DFT results

formula & system & theory & remark & saddle-point energy with respect to the gaseous reactant [eV] \\
\hline
reaction Ir(MeCp)(cod)* → Ir(cyclo[CCH2CH2CHCHCH2CH2CH])(MeCp)* + H* on Ir(111) precovered with 7.4 O per nm² & 1.61 nm² cell, cod: 1,5-cyclooctadiene & r2SCAN+rVV10//rev-vdW-DF2 & the same calculation in rev-vdW-DF2 missed its lab check on clean surfaces' barriers; any barrier to entering the layer is left out & -0.41 \\
AlCl3* dissociation into AlCl2* and Cl* on Al-terminated Al3Ta(110) with 7.2 preadsorbed Br atoms per nm² & slab cell with a surface area of 1.4 nm² & rev-vdW-DF2 & this method missed its lab check on clean surfaces' barriers; the layer has a lower arrangement that the search missed; the surface itself rearranges; may include a further rebuilding of the surface; any barrier to entering the layer is left out & -0.18 \\